harmonic transition-state theory on rev-vdW-DF2 predicts that the elementary step Si<sub>3</sub>H<sub>8</sub>* → SiH<sub>3</sub>SiHSiH<sub>3</sub>* + H* on the Si termination of Mo<sub>3</sub>Si(110) at 14.8 nm⁻² F precoverage (A = 1.35 nm²) (remark: this method missed its lab check on clean surfaces' barriers; the surface itself rearranges; the layer rearranges into a lower form than its reference; counts from the reactant's rearranged layer; may include a further rebuilding of the surface) has a 300 °C reverse rate constant per site at unit coverages, log10(k/s⁻¹) of 4.4.

rev-vdW-DF2 with HSE06 band edges predicts that Zr on Al's site in InAl3P4 in P-43m (an ordered alloy, with the pure elements as reservoirs) (remark: not checked against measurements) has a formation energy for E<sub>F</sub> in the middle of the band gap of 0.77 eV and a defect charge state q (E<sub>F</sub> at midgap) of 1 e.

HSE06 on r²SCAN geometries predicts that an O atom (bonded to 1 Ga and 2 Zn; 3.72 Å from the defect) at an O vacancy holding one H (charge -1; as H on metal; the missing O was bonded to 1 Ga and 3 Zn; nearest metals Zn at 1.7 Å, Ga at 1.7 Å, Zn at 1.8 Å, Zn at 2.1 Å and Zn at 3.7 Å) in amorphous Ga-Zn oxide (Ga:Zn = 1:1) (remark: such values missed their lab check; a learned potential made the glass; it may ionize in a larger cell; metals trap two of the electrons) has a ¹⁷O quadrupolar coupling constant C_Q of 6.23 MHz.

HSE06 predicts that the C<sub>O</sub>-La<sub>Hf</sub> complex in o-hafnium dioxide in Pca2<sub>1</sub> (charge 0, spin 1/2, on the O site with 4 Hf at a mean 2.18 Å, about C1 symmetry, nucleus: O with 4 Hf at 2.13 to 2.40 Å, 2.52 Å from the atom with the most spin) (remark: the electron may be partly the host's own) has an isotropic part of the ¹⁷O hyperfine tensor of -22.9 MHz, an axial component of the ¹⁷O hyperfine tensor, (A∥ − A<sub>iso</sub>)/2 of -7.75 MHz, a quadrupolar coupling constant χ of oxygen-17 of -1.06 MHz, a quadrupole asymmetry parameter of 0.69, an atomic spin population (Voronoi partitioning) of 0.048 electrons and a local s-channel spin population (PAW-sphere projection) of 0.003 electrons.